Computed values

formula & system & functional & remark & result \\
\hline
bare m-ZrO₂(001) & etch step *OH + *OH → *O + H2O(g) (H2O forming from OH and a neighbouring OH; once the site has reacted with 2 HCl), in-plane cell area of 1.07 nm² & RPBE//r2SCAN+rVV10 & not checked against measurements; the initial surface may have a lower form; the surface is metastable, as it has a lower form & reaction energy to separated products 1.01 eV \\
Si₃N₄/GaN(1-100) interface with a nearby nitrogen vacancy & 6.3 Å deep in GaN, measured from interface 2, 4-fold coordinated by Ga & HISS & one site in one model; the same calculation in HSE06 missed its lab check & effective correlation energy U_eff at charge state 0 0.08 eV \\